{"compound": "bare tungsten(110)", "system": "reaction Hf(MeCp)2Me2 → C14H19Hf* + H* (by C-H scission; Hf(MeCp)2Me2 = dimethylbis(methylcyclopentadienyl)hafnium) at a full inhibitor layer of aniline (bound by aniline → C6H6N* + ½ H2; 2.7 per nm²), less one molecule per cell,, 1.48 nm² cell, gas at 10 Pa", "method": "transition-state theory on optB88-vdW//r²SCAN+rVV10", "remark": "not checked against measurements; with estimated vibrations", "Arrhenius activation energy of the reaction from the adsorbed state at 250 °C [eV]": 0.32, "log10 of the surface reaction rate constant relative to the adsorbed state, k in s⁻¹, T = 250 °C": 8.2, "log10 kr (reverse reaction, kr in s⁻¹) at 250 °C": 4.2, "log10 of the reaction probability per impingement at T = 250 °C": 0.0}
{"compound": "bare ruthenium(0001)", "system": "reaction Ru(EtCp)2 → C14H17Ru* + H* (by C-H scission; Ru(EtCp)2 = bis(ethylcyclopentadienyl)ruthenium) at a full inhibitor layer of pinacolborane (bound by HBpin → BC6H12O2* + ½ H2; 2.5 per nm²), less one molecule per cell,, 1.57 nm² cell, gas at 10 Pa", "method": "transition-state theory on optB88-vdW//r²SCAN+rVV10", "remark": "not checked against measurements; an unconfirmed saddle; with estimated vibrations", "Arrhenius activation energy of the reaction from the adsorbed state at 250 °C [eV]": 0.27, "log10 of the surface reaction rate constant relative to the adsorbed state, k in s⁻¹, T = 250 °C": 10.5, "log10 of the reaction probability per impingement at T = 250 °C": -0.6}
{"compound": "α-cristobalite SiO2(101) with 4.9 single silanols per nm²", "system": "reaction O-H* + Mo(PhEt)2 → O-Mo(PhEt)(PhEt·H)* (Mo(PhEt)2 = bis(ethylbenzene)molybdenum), 1.63 nm² cell, gas at 10 Pa", "method": "transition-state theory on HSE06-D3(BJ)//r²SCAN+rVV10", "remark": "r2SCAN+rVV10 missed its lab check on sticking probabilities; a lower path may exist", "Arrhenius activation energy of the reaction from the adsorbed state at 250 °C [eV]": 1.51, "log10 of the surface reaction rate constant relative to the adsorbed state, k in s⁻¹, T = 250 °C": -2.8, "log10 kr (reverse reaction, kr in s⁻¹) at 250 °C": 4.6, "lg(rf / s⁻¹) per site, reverse reaction excluded, T = 250 °C": -7.1}
{"compound": "hydroxylated monoclinic ZrO2(-111), with 4.5 bridging OH per nm², carrying the product of O-H* + MoOCl4 → O-MoOCl3* + HCl", "system": "reaction MoOCl3* + H2 → MoHOCl2* + HCl, 1.33 nm² cell, gas at 10 Pa", "method": "transition-state theory on rev-vdW-DF2//r²SCAN+rVV10", "remark": "not checked against measurements", "Arrhenius activation energy of the reaction from the adsorbed state at 250 °C [eV]": 1.25, "log10 of the surface reaction rate constant relative to the adsorbed state, k in s⁻¹, T = 250 °C": -0.5, "log10 kr (reverse reaction, kr in s⁻¹) at 250 °C": 10.5, "log10 of the reaction probability per impingement at T = 250 °C": -14.1}
{"compound": "amorphous RuO₂ film on Ru(0001) bearing 3.8 OH/nm² (model of the native oxide on Ru)", "system": "reaction O-H* + MoO2Br2 → O-MoO2Br* + HBr, 1.57 nm² cell, gas at 10 Pa", "method": "transition-state theory on rev-vdW-DF2//r²SCAN+rVV10", "remark": "this method missed its lab check on sticking probabilities; includes a change of the surface's moments; its electronic state is in doubt; one patch of a glass that a learned potential made; the adsorbed molecule has a nearly broken bond", "Arrhenius activation energy of the reaction from the adsorbed state at 250 °C [eV]": 0.71, "log10 of the surface reaction rate constant relative to the adsorbed state, k in s⁻¹, T = 250 °C": 6.8}
{"compound": "bare copper(111)", "system": "reaction [C6H6O3P]* + HfCl4 → Cl* + [C6H6O3P]HfCl3* at a full inhibitor layer of phenylphosphonic acid (bound by PhPO3H2 → PC6H6O3* + ½ H2; 4.7 per nm²), 1.48 nm² cell, gas at 10 Pa", "method": "transition-state theory on r²SCAN+rVV10", "remark": "not checked against measurements; a higher saddle may lie on the way; from a constrained structure, not a true saddle; includes a rearrangement of the surface; with estimated vibrations", "Arrhenius activation energy of the reaction from the adsorbed state at 250 °C [eV]": 1.12, "log10 A (s⁻¹), reaction from the adsorbed state, 250 °C": 12.7, "log10 of the surface reaction rate constant relative to the adsorbed state, k in s⁻¹, T = 250 °C": 1.9, "log10 kr (reverse reaction, kr in s⁻¹) at 250 °C": 8.7, "lg(rf / s⁻¹) per site, reverse reaction excluded, T = 250 °C": -7.3}
{"compound": "a-HfO₂ (6.7 OH/nm²)", "system": "reaction O-H* + SiMe2(C2H4CF3)(NMe2) → O-SiMe2(C2H4CF3)* + HNMe2 (SiMe2(C2H4CF3)(NMe2) = (dimethylamino)dimethyl(3,3,3-trifluoropropyl)silane), 1.19 nm² cell, gas at 10 Pa", "method": "transition-state theory on ωB97M-V//r²SCAN+rVV10", "remark": "r2SCAN+rVV10 missed its lab check on sticking probabilities; a higher saddle may lie on the way; an upper limit; one patch of a glass that a learned potential made", "Arrhenius activation energy of the reaction from the adsorbed state at 250 °C [eV]": 1.05, "log10 of the surface reaction rate constant relative to the adsorbed state, k in s⁻¹, T = 250 °C": 2.0, "log10 of the reaction probability per impingement at T = 250 °C": -4.8}
{"compound": "bare iridium(111)", "system": "reaction Hf(NMe2)4 → C8H23HfN4* + H* (by C-H scission; Hf(NMe2)4 = tetrakis(dimethylamido)hafnium) at a full inhibitor layer of (dimethylamino)trimethylsilane (bound by SiMe3(NMe2) → SiC5H14N* + ½ H2; 1.9 per nm²), less one molecule per cell,, 1.59 nm² cell, gas at 10 Pa", "method": "transition-state theory on rev-vdW-DF2//r²SCAN+rVV10", "remark": "not checked against measurements; with estimated vibrations", "Arrhenius activation energy of the reaction from the adsorbed state at 250 °C [eV]": 0.82, "log10 of the surface reaction rate constant relative to the adsorbed state, k in s⁻¹, T = 250 °C": 5.2, "log10 kr (reverse reaction, kr in s⁻¹) at 250 °C": 7.4, "log10 of the reaction probability per impingement at T = 250 °C": 0.0}
{"compound": "Cl- and NH-capped β-Si₃N₄(0001) (6.0 and 6.0 sites/nm², respectively)", "system": "reaction HfCl4 → HfCl4 (which only trades Cl with the surface, and is left with no bond to it), 1.50 nm² cell, gas at 10 Pa", "method": "transition-state theory on HSE06-D3(BJ)//r²SCAN+rVV10", "remark": "r2SCAN+rVV10 missed its lab check on sticking probabilities", "Arrhenius activation energy of the reaction from the adsorbed state at 250 °C [eV]": 1.70, "log10 of the surface reaction rate constant relative to the adsorbed state, k in s⁻¹, T = 250 °C": -4.5, "lg(rf / s⁻¹) per site, reverse reaction excluded, T = 250 °C": -13.1}
{"compound": "Si(100)-(2×1) with one Si–OH and one Si–H per dimer and all Si–OH sites along the same edge of the row", "system": "reaction Ru(tmm)(CO)3 → Ru(tmm)(CO)2* + CO (Ru(tmm)(CO)3 = tricarbonyl(trimethylenemethane)ruthenium), 1.18 nm² cell, gas at 10 Pa", "method": "transition-state theory on HSE06-D3(BJ)//r²SCAN+rVV10", "remark": "r2SCAN+rVV10 missed its lab check on sticking probabilities", "Arrhenius activation energy of the reaction from the adsorbed state at 250 °C [eV]": 1.74, "log10 of the surface reaction rate constant relative to the adsorbed state, k in s⁻¹, T = 250 °C": -3.7, "log10 kr (reverse reaction, kr in s⁻¹) at 250 °C": 7.8, "log10 of the reaction probability per impingement at T = 250 °C": -16.2}
{"compound": "bare cobalt(0001)", "system": "reaction Ru(acac)3 → Ru(acac)2* + acac* (Ru(acac)3 = tris(acetylacetonato)ruthenium), 1.47 nm² cell, gas at 10 Pa", "method": "transition-state theory on r²SCAN+rVV10", "remark": "this method missed its lab check on sticking probabilities; crowded by its periodic images; from a constrained structure, not a true saddle; the adsorbed molecule has a nearly broken bond; with estimated vibrations", "Arrhenius activation energy of the reaction from the adsorbed state at 250 °C [eV]": 0.28, "log10 A (s⁻¹), reaction from the adsorbed state, 250 °C": 11.6, "log10 of the surface reaction rate constant relative to the adsorbed state, k in s⁻¹, T = 250 °C": 9.0, "lg(rf / s⁻¹) per site, reverse reaction excluded, T = 250 °C": 4.1}
{"compound": "clean TiN(100) surface", "system": "reaction [C4H7O]* + HfCl4 → Cl* + [C4H7O]HfCl3* at a full inhibitor layer of butanal (bound by butanal → C4H7O* + ½ H2; 5.6 per nm²), less one molecule per cell,, 1.78 nm² cell, gas at 10 Pa", "method": "transition-state theory on optB88-vdW//r²SCAN+rVV10", "remark": "not checked against measurements; from a constrained structure, not a true saddle; the rate leaves out the wait in a deeper state, so may be far too fast; the top may be a constrained point on the way into the layer; the top of the way in, as none of the reaction's own was located; with estimated vibrations", "Arrhenius activation energy of the reaction from the adsorbed state at 250 °C [eV]": 0.15, "log10 of the reaction probability per impingement at T = 250 °C": -2.2}
{"compound": "a-Al₂O₃ (7.2 OH/nm²)", "system": "reaction O-H* + InMe3 → O-InMe2* + CH4 (InMe3 = trimethylindium) at a full inhibitor layer of (dimethylamino)trimethylsilane (bound by SiMe3(NMe2) + H* → SiC3H9* + C2H7N; 2.7 per nm²), less one molecule per cell,, 1.11 nm² cell, gas at 10 Pa", "method": "transition-state theory on rev-vdW-DF2//r²SCAN+rVV10", "remark": "not checked against measurements; one patch of a glass that a learned potential made; the slab has a lower form; with estimated vibrations", "Arrhenius activation energy of the reaction from the adsorbed state at 250 °C [eV]": 0.78, "log10 of the surface reaction rate constant relative to the adsorbed state, k in s⁻¹, T = 250 °C": 5.6, "log10 kr (reverse reaction, kr in s⁻¹) at 250 °C": -6.5, "Arrhenius activation energy for desorption of the gaseous product at 250 °C [eV]": 0.25, "log10(k_des/s⁻¹) of the gaseous product at 250 °C": 12.2, "log10 of the reaction probability per impingement at T = 250 °C": -4.2}
{"compound": "amorphous InGaZnO4 with 6.9 OH per nm²", "system": "reaction O-H* + Hf(MeCp)2Me(OMe) → O-Hf(MeCp)2Me* + MeOH (Hf(MeCp)2Me(OMe) = methoxo(methyl)bis(methylcyclopentadienyl)hafnium), 1.16 nm² cell, gas at 10 Pa", "method": "transition-state theory on rev-vdW-DF2//r²SCAN+rVV10", "remark": "this method missed its lab check on sticking probabilities; one patch of a glass that a learned potential made; the slab has a lower form; with estimated vibrations", "Arrhenius activation energy of the reaction from the adsorbed state at 250 °C [eV]": 0.40, "log10 of the surface reaction rate constant relative to the adsorbed state, k in s⁻¹, T = 250 °C": 9.9, "log10 kr (reverse reaction, kr in s⁻¹) at 250 °C": 6.1, "log10 of the reaction probability per impingement at T = 250 °C": -0.7}
{"compound": "rutile SnO₂(110) terminated by 4.7 terminal and 4.7 bridging OH groups per nm²", "system": "reaction O-H* + Ru(EtCp)2 → O-Ru(EtCp)* + EtCpH (Ru(EtCp)2 = bis(ethylcyclopentadienyl)ruthenium) at a full inhibitor layer of (dimethylamino)trimethylsilane (bound by SiMe3(NMe2) + H* → SiC3H9* + C2H7N; 2.3 per nm²), 1.29 nm² cell, gas at 10 Pa", "method": "transition-state theory on HSE06-D3(BJ)//r²SCAN+rVV10", "remark": "not checked against measurements; from a constrained structure, not a true saddle; its electronic state is in doubt; sensitive to the slab's thickness; with estimated vibrations", "Arrhenius activation energy of the reaction from the adsorbed state at 250 °C [eV]": 6.44, "log10 of the surface reaction rate constant relative to the adsorbed state, k in s⁻¹, T = 250 °C": -47.7, "log10 of the reaction probability per impingement at T = 250 °C": -61.6}
{"compound": "(110) face of molybdenum with a half monolayer of atomic oxygen adsorbed in threefold hollow positions (2×1 periodicity)", "system": "reaction HfCp(NMe2)3 → C11H22HfN3* + H* (by C-H scission, on the surface's metal atoms; HfCp(NMe2)3 = (cyclopentadienyl)tris(dimethylamido)hafnium), 1.12 nm² cell, gas at 10 Pa", "method": "transition-state theory on optB88-vdW//r²SCAN+rVV10", "remark": "r2SCAN+rVV10 missed its lab check on sticking probabilities; a lower path may exist; crowded by its periodic images; other bonds change too; with estimated vibrations", "Arrhenius activation energy of the reaction from the adsorbed state at 250 °C [eV]": 0.55, "log10 of the surface reaction rate constant relative to the adsorbed state, k in s⁻¹, T = 250 °C": 9.4}
{"compound": "amorphous MoO3 with 4.1 OH per nm² (a model of molybdenum's native oxide)", "system": "reaction Ru(EtCp)2 → C14H17Ru* + H* (by C-H scission; Ru(EtCp)2 = bis(ethylcyclopentadienyl)ruthenium) at a full inhibitor layer of ethanol (bound by EtOH + OH* → C2H5O* + H2O; 3.4 per nm²), less one molecule per cell,, 1.46 nm² cell, gas at 10 Pa", "method": "transition-state theory on optB88-vdW//r²SCAN+rVV10", "remark": "not checked against measurements; from a constrained structure, not a true saddle; its electronic state is in doubt; one patch of a glass that a learned potential made; the adsorbed precursor is ionized, so this holds only at about one per cell; with estimated vibrations", "Arrhenius activation energy of the reaction from the adsorbed state at 250 °C [eV]": 1.40, "log10 of the surface reaction rate constant relative to the adsorbed state, k in s⁻¹, T = 250 °C": 0.1, "lg(rf / s⁻¹) per site, reverse reaction excluded, T = 250 °C": -2.3}
{"compound": "bare platinum(111)", "system": "reaction Ru(tmm)(CO)3 → C7H5O3Ru* + H* (by C-H scission; Ru(tmm)(CO)3 = tricarbonyl(trimethylenemethane)ruthenium) at a full inhibitor layer of pyridine (bound by pyridine → C5H4N* + ½ H2; 4.2 per nm²), less one molecule per cell,, 1.67 nm² cell, gas at 10 Pa", "method": "transition-state theory on rev-vdW-DF2//r²SCAN+rVV10", "remark": "not checked against measurements; from a constrained structure, not a true saddle; the inhibitors move aside, over an unknown barrier; the rate leaves out the wait in a deeper state, so may be far too fast; the top may be a constrained point on the way into the layer; with estimated vibrations", "Arrhenius activation energy of the reaction from the adsorbed state at 250 °C [eV]": 1.06, "log10 of the surface reaction rate constant relative to the adsorbed state, k in s⁻¹, T = 250 °C": 1.9, "log10 kr (reverse reaction, kr in s⁻¹) at 250 °C": -4.6, "log10 of the reaction probability per impingement at T = 250 °C": -12.3}